First-principles data

SrMgPt2Al2 [P-3m1] by r²SCAN → heat of formation -0.94 eV/atom
K2WBr2Cl4 [No. 87] by r2SCAN+U+rVV10 → heat of formation -1.53 eV/atom
ordered Ba0.5Sr0.125Ca0.375 [No. 31] by r²SCAN → heat of formation -0.02 eV/atom
K2NaAcCl6 [P21/c] by r2SCAN+rVV10 → heat of formation -2.48 eV/atom
Tl2MnCrBr6 [No. 87] by r2SCAN+U+rVV10 → heat of formation -1.03 eV/atom
Ag5AuF2 [No. 139] by r²SCAN → heat of formation -0.63 eV/atom
SrLa4Zn5 [No. 123] by r²SCAN → heat of formation -0.30 eV/atom
Zn2NBr [No. 62] by r²SCAN → heat of formation -0.52 eV/atom
Pt6CuZn5 [No. 71] by r²SCAN → heat of formation -0.57 eV/atom
Mg6Pd3Ga [No. 36] by r²SCAN → heat of formation -0.47 eV/atom
Ca2ScHfAs4 [P2/m] by r²SCAN → heat of formation -1.36 eV/atom
NH4AuWSe4 [No. 82] by r2SCAN+rVV10 → heat of formation -0.32 eV/atom